formula; case; theory; remark; ΔE_VBM with respect to the wurtzite phase (aligned at anion sites) [eV]; CBO with respect to the wurtzite phase (anion-aligned, positive if higher than in wurtzite) [eV]
Sr+Zr co-substituted rocksalt GaN (cation-site fractions: 4.17% Sr, 4.17% Zr); unstressed, disorder represented by a single Ga44Sr2Zr2N48 quasirandom cell; HSE06 on r2SCAN+rVV10 geometries; not checked against measurements; 0.05; -1.04